First-principles data

With HSE, we obtain for tetragonal PaYN₂Se (space group I4mm, No. 107) a calculated band gap of 2.6 eV.

Calculations on Ag2HgSnTe2Se2 (space group C2) with HSE yield a calculated band gap of 0.5 eV.